Computed values

When H interstitial near the Ge(001) interface with GeO$_{2}$ (z = 0.3 Å into a-GeO$_{2}$ (z = 0 at interface 2), nearest bonded atoms 1 O at q = +1 and 1 Ge at q = -1) is calculated with TASK (remark: one site in one model; a metastable level in HSE06; its rebonding leaves an atom further out short of a bond; the same calculation in HSE06 missed its lab check), the ε(0/-1) − E$_{VBM}$, Ge is 0.36 eV.